MgCu2-type Al<sub>2</sub>Gd was studied in DFT (PBEsol), where its average volume per atom equals 20.0 A^3/atom.

Within DFT (PBEsol), NbCuNi (Imma) (1 + 1 superlattice) is found to have a density of states N(E) averaged over approximately E<sub>F</sub> ± 0.4 eV of 1.344 states/eV per atom.

Within DFT (PBEsol), InScTeSe (Pm) (1 + 1 superlattice) is found to have a formation enthalpy of -0.99 eV atom⁻¹.

Within TM, GeAsSe (C2/m) (remark: doubtful: it includes the strain energy of another functional's geometry) is found to have a formation enthalpy of -0.14 eV atom⁻¹.

Within DFT (r2SCAN), GaCoGe (Pnma) is found to have an average volume per atom of 14.4 A^3/atom.

Within WC, Ni2Cu (P-3m1) is found to have a density of states N(E) averaged over approximately E<sub>F</sub> ± 0.4 eV of 1.261 states/eV per atom, a spin polarisation of the electronic states near the Fermi level of -49.39 % and a largest on-site spin moment of 0.467 Bohr magnetons.

Cd<sub>3</sub>Tl<sub>3</sub>Zr (R3m) (2 + 2 superlattice) was studied in DFT (PBEsol), where its formation enthalpy equals -0.01 eV atom⁻¹.

HfNi4Hg (F-43m) was studied in DFT (r2SCAN), where its average volume per atom equals 13.2 A^3/atom.

SnInCu<sub>6</sub> (P-6m2) (1 + 1 superlattice) was studied in SevenNet-0 (machine-learned potential), where its Θ<sub>D</sub> (elastic) equals 193.0 K.

Within DFT (r2SCAN), MoPdCoNiGe2 (P4mm, #99) ((1+1) SL) (remark: doubtful: the average over energy may be far from the value at the Fermi level itself, and can even change the other way) is found to have a density of states N(E) averaged over approximately E<sub>F</sub> ± 0.4 eV of 0.786 states/eV per atom.

Within DFT (r2SCAN), Sc<sub>2</sub>SeSF<sub>2</sub> (P2<sub>1</sub>/m) (4 + 4 superlattice) is found to have a CBM effective mass of 0.52 m0.

CoLa (P6<sub>3</sub>/mmc) was studied in DFT (PBEsol) (remark: doubtful), where its density of states N(E) averaged over approximately E<sub>F</sub> ± 0.4 eV equals 0.822 states/eV per atom.

Hf3Ti3Te4Se2 (R32) (2 + 2 superlattice) was studied in DFT (r2SCAN), where its density equals 8.861 g/cc, its mean distance to the closest neighbouring atom equals 2.755 Å, its lattice parameter along the a axis equals 6.310 Å, its unit-cell edge length c equals 43.94 Å, its mean Hf–neighbor distance (6 nearest neighbors) equals 2.833 Å and its mean Ti–neighbor distance (6 nearest neighbors) equals 2.748 Å.

L12 Co<sub>3</sub>Nb was studied in DFT (r2SCAN), where its average volume per atom equals 11.7 A^3/atom.

Within DFT (r2SCAN), Ta4W2TiAl (P4/mmm) (2 + 2 superlattice) is found to have an average volume per atom of 17.0 A^3/atom.

In<sub>4</sub>Ir (Fmmm) was studied in DFT (PBEsol), where its density equals 9.123 g/cc, its mean distance to the closest neighbouring atom equals 2.721 Å, its lattice parameter along the a axis equals 6.233 Å, its cell length b equals 6.251 Å, its unit-cell edge length c equals 12.17 Å and its mean In–neighbor distance (9 nearest neighbors) equals 3.141 Å.

Within r2SCAN-L, Sc2Cu4Al3Ga3 (P6/mmm) (1 + 1 superlattice) is found to have a density of states N(E) averaged over approximately E<sub>F</sub> ± 0.4 eV of 0.312 states/eV per atom.

Within SevenNet-l3i5 (machine-learned potential), ZnCa<sub>3</sub> (P4/mmm) is found to have a B<sub>0</sub> of 21 GPa.

CdZnY<sub>6</sub>N<sub>2</sub> (P4/mmm) (1 + 1 superlattice) was studied in PET-OMat-S (machine-learned potential), where its B<sub>0</sub> equals 70 GPa.

Within hybrid DFT (HSE06), ZnAsP (I2<sub>1</sub>2<sub>1</sub>2<sub>1</sub>) is found to have a calculated band gap of 1.29 eV.

SnCdPb<sub>2</sub>S<sub>4</sub> (P2/m) was studied in MACE-MPA-0 (machine-learned potential), where its formation enthalpy equals -0.48 eV atom⁻¹.

Within PET-MAD-S 1.6 (machine-learned potential), Au<sub>5</sub>Ag<sub>5</sub>Pt<sub>2</sub> (Pmmm) (1 + 1 superlattice) is found to have a formation enthalpy of -0.03 eV atom⁻¹.

Ag<sub>4</sub>CaBa (Pmmm) (1 + 1 superlattice) was studied in DFT (r2SCAN), where its average volume per atom equals 26.8 A^3/atom.

SrGeN (P4/nmm) was studied in DFT (r2SCAN), where its density of states N(E) averaged over approximately E<sub>F</sub> ± 0.4 eV equals 0.186 states/eV per atom, its Voigt–Reuss–Hill shear modulus equals 28.05 GPa, its Hill-averaged Young's modulus equals 74.22 GPa, its elastic stiffness coefficient c<sub>11</sub> equals 95.53 GPa, its elastic stiffness coefficient c<sub>12</sub> equals 53.89 GPa and its elastic stiffness coefficient c<sub>13</sub> equals 27.99 GPa.